Mg6MnO8(211) surface (space group Fm-3m)
functional: r2SCAN+U
surface energy σ: 2.31 J m-2